DFT results

bare Cu(111) versus amorphous Al2O3 with 7.2 OH per nm², initial uptake of isopropoxodimethylaluminium with no inhibitor, precursor at 10 Pa
functional: transition-state theory on rev-vdW-DF2//r2SCAN+rVV10 (no better than guessing on published processes)
remark: this method missed its lab check on sticking probabilities; first steps on ideal surfaces, not a film's selectivity; one patch of a glass that a learned potential made; the slab has a lower form; this approach missed its lab check on selectivity; uptake on Al2O3 may be too high; uptake on Cu(111) may be too high
log10 of the ratio of the uptake rate on Cu(111) to that on Al₂O₃ at 150 °C: -0.4